r2SCAN+rVV10 gives InAuO2 (P63/mmc) a mean atomic volume of 14.6 Å³/atom.

r2SCAN meta-GGA predicts that Fe3Ca2O8 (P-1) has a mean atomic volume of 11.6 Å³/atom.

r2SCANh predicts that TaSrNaS4 (I-4) has a mean atomic volume of 26.7 Å³/atom.

r2SCAN meta-GGA gives NiTi3 (I-42m) a mean atomic volume of 15.4 Å³/atom.

r2SCAN meta-GGA predicts that Ba(N3)Cl (P21/m) has a mean atomic volume of 19.4 Å³/atom.

r2SCAN meta-GGA gives NiLuGe3 (Cmmm) a mean atomic volume of 17.3 Å³/atom.

r2SCAN+U+rVV10 gives MoCoLiCl6 (P321) a mean atomic volume of 21.0 Å³/atom.

r2SCAN meta-GGA predicts that Na2H5B (I-42d) has a mean atomic volume of 11.0 Å³/atom.

r2SCAN meta-GGA predicts that Hf2Ti3Ni2Os3 (Cmcm) has a mean atomic volume of 15.4 Å³/atom.

r2SCAN meta-GGA predicts that Al4Ti5Hf3 (P-3m1) has a mean atomic volume of 17.7 Å³/atom.

GGA-PBE gives Al2PtNdSi (I4mm) a mean atomic volume of 19.2 Å³/atom.

r2SCAN+D4 gives PIBr2 (Pnma) a mean atomic volume of 35.4 Å³/atom.